Compound	Symmetry	Case	Functional	Result
Ga2 Mg6 Sr1	P4/mmm	neutral V(Mg) (site 3 of 3), supercell of 36 atoms	DFT (PBEsol)	density of states within about 0.4 eV of the Fermi level 0.429 states/eV per atom
Al5 As1 N1 P3 (100)	Imm2	thickness t = 7.5 Å	PET-OMat-S (machine-learned potential)	surface energy 0.8 J/m2
Al2 B2 P3 Sb1 (11-20)	R3m	thickness t = 9.1 Å	PET-OMat-S (machine-learned potential)	surface energy 0.7 J/m2
Cl2 Hg1 O2 Pb2 (010)	C2/m	thickness t = 5.8 Å	sX-LDA	calculated smallest direct gap 3.182 eV
LaN2	I4/mmm	neutral N vacancy, 24-atom cell, La-rich	MS0	defect formation energy -2.0 eV
Fe1 Ir2 Zn1	P4/mmm	Cd(Zn), 1 out of 8	DFT (PBEsol)	density of states within about 0.4 eV of the Fermi level 0.916 states/eV per atom; spin polarisation near the Fermi level 0.52 %; net spin moment of the cell 0.231 μB; largest spin moment on one atom 2.151 μB
Al2 As4 Ga3 P1	P1	Ge(As) (site 4 of 4), 1 out of 12	r2SCAN meta-GGA	lattice constant a 3.982 Å; lattice constant b 5.626 Å; lattice constant c 10.54 Å; mean distance from the doped site to its 4 nearest neighbours 2.421 Å; change in volume per atom 0.190 %
bcc wolfram	-	Li(W), 1 out of 32	optB88-vdW	density of states within about 0.4 eV of the Fermi level 0.454 states/eV per atom